| compound | symmetry | method | V/N [A^3/atom] |
|---|---|---|---|
| RuBeSi | I4mm, no. 107 | DFT (r2SCAN) | 11 |
| YGe2 | I41/amd | DFT-PBEsol | 21 |
| MgZnIn4Ge2N8 | Pm, no. 6 | r²SCANh | 13 |
| GeNbSbO6 | P3 | r²SCAN+rVV10 | 13 |
| Ni3CdZn2Al12 | P4/mmm, no. 123 | DFT-PBEsol | 16 |
| CsF3 | R-3m | DFT (r2SCAN) | 19 |
| Sr2TiGeO6 | Fm-3m | PBE0 | 11 |
| Sc4AlP5 | I4/m, no. 87 | DFT (r2SCAN) | 18 |
| Re4NiOs5 | Amm2, no. 38 | DFT (r2SCAN) | 14 |
| W3B4 | Immm, no. 71 | DFT (r2SCAN) | 10 |
| orthorhombic perovskite thallium calcium chloride | - | r²SCAN+rVV10 | 27 |
| Ag3Al5Se9 | Pna21 | r²SCAN+rVV10 | 24 |